DFT results

rock-salt HgPo, (3 3 1)-oriented surface | r²SCAN | vacuum work function: 4.9 eV
Sn5SbTe4 [I4/mmm], (1 1 0)-oriented surface | r²SCAN+rVV10 | vacuum work function: 4.3 eV
Zr2Zn [I4/mmm], (2 1 3)-oriented surface | r²SCAN+rVV10 | vacuum work function: 3.9 eV
Y4ZrSi3 [P-31m], (0001) surface | r²SCAN | vacuum work function: 2.8 eV